Simulation summary

Crystal; System; Theory; Remark; Lower bound on the orders of magnitude by which uptake is faster on Mo(110) than on Si3N4 at 250 °C; Upper bound for the uptake rate on Mo(110) relative to that on Si3N4, as log10, at 250 °C
bare Mo(110) surface versus an amorphous Si3N4 surface with 4.3 NH2 per nm² and 4.3 NH per nm²; "initial uptake of MoO2Cl2 after the inhibitor HCOOH (100 Pa; a full layer wherever it stays), precursor at 10 Pa"; transition-state theory on optB88-vdW//r²SCAN+rVV10 (no better than guessing on published processes); "r2SCAN+rVV10 missed its lab check on sticking probabilities; first steps on ideal surfaces, not a film's selectivity; one patch of a glass that a learned potential made; the limits are for a further step that takes 1 s or no time; the slab has a lower form; this approach missed its lab check on selectivity; uptake on Si3N4 is rough"; -12.2; 3.1